Simulation summary

When TiVCo2Sb2 [P-4m2] is calculated with PBEsol+DMFT, the largest screened d-shell local moment in the paramagnetic phase is 1.130 μ_B, the maximum equal-time d-shell moment is 2.173 μ_B and the m*/m_band is 1.799.
When NiMg₂O₃ [Immm, #71] (under uniaxial strain of -1.5% in the [100] direction) is calculated with PBEsol+DMFT, the largest screened d-shell local moment in the paramagnetic phase is 1.881 μ_B and the maximum equal-time d-shell moment is 1.910 μ_B.
When AuCo₂Fe₂Ti [Imm2, #44] is calculated with PBEsol+DMFT, the largest screened d-shell local moment in the paramagnetic phase is 1.846 μ_B and the maximum equal-time d-shell moment is 2.366 μ_B.
When ordered TiI₀.₅Cl₀.₅Br₂ [Pm, #6] is calculated with PBEsol+DMFT, the largest screened d-shell local moment in the paramagnetic phase is 0.599 μ_B, the maximum equal-time d-shell moment is 1.476 μ_B and the m*/m_band is 1.701.
We ran PBEsol+DMFT on 3R-MoSe2 [R3m] (-0.75% uniaxial strain along [11-20]) and found that its largest screened d-shell local moment in the paramagnetic phase is 0.039 μ_B and its maximum equal-time d-shell moment is 1.753 μ_B.
When MoSi [P4/nmm, #129] is calculated with PBEsol+DMFT, the largest screened d-shell local moment in the paramagnetic phase is 0.059 μ_B, the maximum equal-time d-shell moment is 1.718 μ_B and the m*/m_band is 1.081.
We ran PBEsol+DMFT on VTaZr₂N₄ [P3m1, #156] and found that its largest screened d-shell local moment in the paramagnetic phase is 0.350 μ_B and its maximum equal-time d-shell moment is 1.777 μ_B.
We ran PBEsol+DMFT on MnFeZn4 [P4/mmm] (+1.6% uniaxial strain along [100]) and found that its largest screened d-shell local moment in the paramagnetic phase is 3.196 μ_B and its maximum equal-time d-shell moment is 3.401 μ_B.
When CoCaLiH₆ [F4̄3m, #216] (ε_biax = -2% in the (110) plane) is calculated with PBEsol+DMFT, the largest screened d-shell local moment in the paramagnetic phase is 0.026 μ_B and the maximum equal-time d-shell moment is 1.182 μ_B.
We ran PBEsol+DMFT on AlB2-type TiB2 [P6/mmm] and found that its largest screened d-shell local moment in the paramagnetic phase is 0.041 μ_B, its maximum equal-time d-shell moment is 1.552 μ_B and its m*/m_band is 1.085.
When hexagonal Mn₃Ge (ε_biax = -2.4% in the (112̄0) plane) is calculated with PBEsol+DMFT, the largest screened d-shell local moment in the paramagnetic phase is 2.919 μ_B and the maximum equal-time d-shell moment is 3.257 μ_B.
When MoZrN [P4/nmm, #129] (under uniaxial strain of -1% in the [110] direction) is calculated with PBEsol+DMFT, the largest screened d-shell local moment in the paramagnetic phase is 0.094 μ_B, the maximum equal-time d-shell moment is 1.736 μ_B and the m*/m_band is 1.073.